Computed values

Calculations on the (100) face of CePd₂Si₂ (space group I4/mmm, tetragonal) (8.3 Å thin film) with PBEsol+SOC yield a density of states within about 0.2 eV of the Fermi level of 1.889 states/eV per atom, a largest spin moment on one atom of 0.782 μB and a largest orbital moment on one atom, in size of 0.888 μB.
With r2SCAN+SOC, we obtain for a neutral Al vacancy in Ti2RuAl3 (space group P63/mmc) (36-atom cell) a density of states within about 0.4 eV of the Fermi level of 0.849 states/eV per atom.
Calculations on N_O (next to 1 P) in serrabrancaite (H₂MnO₅P) (1/20 substitution) with PBEsol+U (remark: not the ground state) yield a net spin moment of the cell of 15 μB and a largest spin moment on one atom of 3.871 μB.
With rMS-RPBEl, we obtain for K3NbO2SeS (space group Cm) a volume of 32 Å³/atom.
With SCAN, we obtain for Agᵢ[0] in Ag₂CdS₄Sn (space group Pm, monoclinic) (32-atom supercell) a calculated gap between filled and empty levels of 0.000 eV.
With TM, we obtain for the (0001) face of Mo₂Ta₅ (space group R3̄m, rhombohedral) (6.5 Å thin film) a work function of 3.7 eV.
With rev-vdW-DF2, we obtain for v_Sn[0] in Ba₂Bi₂Sn (space group P4/mbm, tetragonal) (30-atom supercell) a density of states within about 0.4 eV of the Fermi level of 0.461 states/eV per atom.
With DFT-r2SCAN, we obtain for Pb_In in B₂FeInO₆ (space group R3̄, rhombohedral) (1/4 substitution) (remark: not the ground state) a substitution energy of 2.6 eV.